We ran HSE06 on a (211)-oriented Au3Y3Sb4 surface (I-43d) (terminated by Sb over Y, from the bulk band edges) and found that its VBM depth below vacuum is 4.6 eV.
We ran HSE06 on a (100)-oriented BeZnSe2 surface (Pmc2_1) (terminated by BeSe over ZnSe, from the bulk band edges) and found that its VBM depth below vacuum is 6.3 eV.